Calculated properties

DFT-PBEsol predicts that Au2CsP [Cmcm] has a mean atomic volume of 30.7 Å³/atom.
BEEF-vdW predicts that the (11-20) surface plane of Co2TiP2 [P-3m1] (7.2 Å film) has a calculated E_gap of 0.00 eV.
DFT (LDA) gives the (110) surface plane of Ir2TaTi [P4/mmm] (10.2 Å film) (remark: doubtful: it includes the strain energy of another functional's geometry) a surface energy per unit area of 2.90 J/m².
DFT-HSE06 predicts that the Cl_I defect in gold monoiodide (AuI) [Fddd] (1 in 16) (remark: doubtful: it includes the strain energy of another functional's geometry) has a substitution energy of -0.12 eV.
DFT-r2SCAN predicts that the Al_B defect (site 1 of 3) in Mo2VNbB4 [Amm2] (1 in 12) has an electronic DOS in a window of about ±0.4 eV centered on the Fermi energy of 0.414 states/eV per atom.
r²SCAN50 predicts that the neutral Ru_I defect (site 2 of 5) in RuY6I10 [P-1] (34-atom cell) has a net magnetic moment of the simulation cell (spin only) of 3 Bohr magnetons and a maximum site-projected spin moment of 0.768 Bohr magnetons.
DFT-r2SCAN gives a neutral In vacancy in SrCuInSe3 [P21/m] (24-atom cell, from the pure elements) a formation enthalpy of 3.36 eV.
r²SCAN+SOC gives the (11-20) surface plane of Zr2S3 [R-3] (9.2 Å film) an electronic DOS in a window of about ±0.2 eV centered on the Fermi energy of 0.383 states/eV per atom.
MS-B86bl predicts that D022 NbAl3 [I4/mmm] has an electronic DOS in a window of about ±0.4 eV centered on the Fermi energy of 0.162 states/eV per atom.
r²SCAN-L predicts that the Rb_Cs defect in ErNaCs2F6 [I4/mmm] (1 in 6) (remark: not the ground state; doubtful: it includes the strain energy of another functional's geometry) has a substitution energy of -2.56 eV.
DFT-r2SCAN gives ordered In0.375Ga0.125Al0.5N [Cm] a cell length a of 22.11 Å, a b-axis lattice constant of 3.263 Å and a c of 5.681 Å.
DFT-r2SCAN predicts that the (010) surface plane of CoVGe [Pnma] (7.3 Å film) has an average nearest-neighbour interatomic distance of 2.266 Å, an extent of the slab's atomic coordinates along the surface normal of 6.215 Å and a minimum nearest-neighbour distance of 2.144 Å.
DFT-r2SCAN gives the neutral Pd_As defect (4-fold site) in ordered SrPd2P0.5As1.5 [P-4m2] (40-atom cell) an electronic DOS in a window of about ±0.4 eV centered on the Fermi energy of 0.507 states/eV per atom.
DFT-PBEsol predicts that ordered GeS0.5Se0.25Te0.25 [R3m] has a calculated E_gap of 0.31 eV.
PET-OMAD-S (machine-learned potential) predicts that Pt2IrNb3 [P4/mmm] has a C44 of 138.6 GPa, a Poisson's ratio νH in the Hill approximation of 0.294, a longitudinal sound velocity vl (polycrystalline) of 4.983 km s⁻¹, a polycrystalline shear wave velocity of 2.691 km s⁻¹ and an elastic Debye temperature θD of 356.8 K.
DFT-r2SCAN predicts that ordered Zn1.5Cd1.5BPO7 [P1] has a mean atomic volume of 12.0 Å³/atom.